Simulation summary

Pd6WV in P-6m2
functional: DFT (r2SCAN)
nearest-neighbour spacing d(Pd–Pd): 2.68 angstrom
distance between the nearest vanadium and palladium atoms: 2.74 angstrom
distance between the nearest tungsten and palladium atoms: 2.74 angstrom

RhMnLa2Si4 in Amm2
functional: DFT (r2SCAN)
nearest-neighbour spacing d(Si–Si): 2.41 angstrom
distance between the nearest manganese and silicon atoms: 2.45 angstrom
distance between the nearest rhodium and silicon atoms: 2.45 angstrom
distance between the nearest lanthanum and silicon atoms: 3.18 angstrom

MgTaFe4 in F-43m
functional: DFT (r2SCAN)
nearest-neighbour spacing d(Fe–Fe): 2.40 angstrom
distance between the nearest magnesium and iron atoms: 2.83 angstrom
distance between the nearest tantalum and iron atoms: 2.84 angstrom

AuAg2PdBa8 in P2/m
functional: DFT (r2SCAN)
distance between the nearest barium and palladium atoms: 3.20 angstrom
distance between the nearest barium and gold atoms: 3.28 angstrom
distance between the nearest barium and silver atoms: 3.35 angstrom

C12H10Cl2CsN2O4 in P-1
functional: r2SCAN+rVV10
distance between the nearest oxygen and hydrogen atoms: 0.97 angstrom
distance between the nearest carbon and hydrogen atoms: 1.09 angstrom
distance between the nearest carbon and nitrogen atoms: 1.16 angstrom
distance between the nearest carbon and oxygen atoms: 1.22 angstrom
nearest-neighbour spacing d(C–C): 1.37 angstrom
distance between the nearest carbon and chlorine atoms: 1.71 angstrom

K4La3AcSe8 in R-3m
functional: r2SCAN+rVV10
distance between the nearest lanthanum and selenium atoms: 3.03 angstrom
distance between the nearest actinium and selenium atoms: 3.10 angstrom
distance between the nearest potassium and selenium atoms: 3.30 angstrom

magnesium monosulfide in P42/mnm
functional: DFT (r2SCAN)
distance between the nearest magnesium and sulfur atoms: 2.43 angstrom

Ca2PaScP4 in P2/m
functional: DFT (r2SCAN)
distance between the nearest protactinium and phosphorus atoms: 2.72 angstrom
distance between the nearest scandium and phosphorus atoms: 2.72 angstrom
distance between the nearest calcium and phosphorus atoms: 2.93 angstrom

RhSbO4 in Pnc2
functional: DFT (r2SCAN)
distance between the nearest antimony and oxygen atoms: 1.98 angstrom
distance between the nearest rhodium and oxygen atoms: 2.01 angstrom

Al3Au8Cu2 in Cmmm
functional: DFT (r2SCAN)
distance between the nearest gold and aluminum atoms: 2.60 angstrom
distance between the nearest copper and gold atoms: 2.62 angstrom

SnIn2Pt2PdY3 in Amm2
functional: DFT (r2SCAN)
distance between the nearest palladium and tin atoms: 2.73 angstrom
distance between the nearest palladium and indium atoms: 2.77 angstrom
distance between the nearest platinum and tin atoms: 2.87 angstrom
distance between the nearest yttrium and platinum atoms: 2.99 angstrom

CeNiBeSi2 in I-4m2
functional: DFT (r2SCAN)
distance between the nearest beryllium and silicon atoms: 2.32 angstrom
distance between the nearest nickel and silicon atoms: 2.32 angstrom
distance between the nearest cerium and silicon atoms: 3.07 angstrom

InSr3Ge3 in C2/m
functional: DFT (r2SCAN)
nearest-neighbour spacing d(Ge–Ge): 2.62 angstrom
distance between the nearest indium and germanium atoms: 2.78 angstrom
distance between the nearest strontium and germanium atoms: 3.14 angstrom

Sc6CP2 in P21/c
functional: DFT (r2SCAN)
distance between the nearest scandium and carbon atoms: 2.24 angstrom
distance between the nearest scandium and phosphorus atoms: 2.64 angstrom

tricalcium dinitride in P-3m1
functional: DFT (r2SCAN)
distance between the nearest calcium and nitrogen atoms: 2.34 angstrom

Ra4ZrRu3O12 in R-3m
functional: DFT (r2SCAN)
distance between the nearest ruthenium and oxygen atoms: 1.99 angstrom
distance between the nearest zirconium and oxygen atoms: 2.10 angstrom
distance between the nearest radium and oxygen atoms: 2.89 angstrom

IrBi2 in P21/c
functional: r2SCAN+rVV10
distance between the nearest iridium and bismuth atoms: 2.69 angstrom

SrFeBP2O8(OH)2 in C2/c
functional: r2SCAN+U
distance between the nearest hydrogen and oxygen atoms: 0.99 angstrom
distance between the nearest boron and oxygen atoms: 1.46 angstrom
distance between the nearest phosphorus and oxygen atoms: 1.50 angstrom
distance between the nearest iron and oxygen atoms: 1.99 angstrom
distance between the nearest strontium and oxygen atoms: 2.55 angstrom

CeLiTeSe in R3m
functional: r2SCAN+rVV10
distance between the nearest cerium and selenium atoms: 2.96 angstrom
distance between the nearest lithium and tellurium atoms: 2.97 angstrom

Ga9Cu2Sc3 in Immm
functional: DFT (r2SCAN)
nearest-neighbour spacing d(Ga–Ga): 2.44 angstrom
distance between the nearest copper and gallium atoms: 2.46 angstrom
distance between the nearest scandium and gallium atoms: 2.94 angstrom

Na2SrGeS4 in R3c
functional: DFT (r2SCAN)
distance between the nearest germanium and sulfur atoms: 2.21 angstrom
distance between the nearest sodium and sulfur atoms: 2.80 angstrom
distance between the nearest strontium and sulfur atoms: 3.00 angstrom

Ag2Pd5Cr in I4/mmm
functional: DFT (r2SCAN)
distance between the nearest chromium and palladium atoms: 2.73 angstrom
nearest-neighbour spacing d(Pd–Pd): 2.73 angstrom
nearest-neighbour spacing d(Ag–Ag): 2.79 angstrom

NbNiLaBaO6 in P1
functional: r2SCAN+U
distance between the nearest niobium and oxygen atoms: 1.97 angstrom
distance between the nearest nickel and oxygen atoms: 2.08 angstrom
distance between the nearest lanthanum and oxygen atoms: 2.45 angstrom
distance between the nearest barium and oxygen atoms: 2.63 angstrom

ZrNaKCl6 in P-31c
functional: r2SCAN+rVV10
distance between the nearest zirconium and chlorine atoms: 2.48 angstrom
distance between the nearest sodium and chlorine atoms: 2.76 angstrom
distance between the nearest potassium and chlorine atoms: 3.08 angstrom